At the DFT (PBEsol) level, the (10-11) surface of Sc2Te3 (R-3c) (8.9 Å film) shows an ionization potential (IP) of 5.4 eV.
At the r2SCAN+rVV10 level, a neutral Pb vacancy defect in Pb2MgS3 (Immm, orthorhombic) (30-atom supercell) shows a calculated width of the largest electronic gap close to EF of 1.150 eV and a calculated gap between the highest occupied and lowest unoccupied levels of 0.000 eV.
According to r2SCAN meta-GGA, neutral F at an interstitial site in Cu2BeGeTe4 (I-4, tetragonal) (40-atom cell, chemical potentials of the pure elements) (remark: doubtful) has an energy of formation of -2.8 eV.
According to r2SCAN meta-GGA, AlRh2Ti (I4/mmm, tetragonal) has an a of 4.133 Å and a unit cell dimension c of 6.569 Å.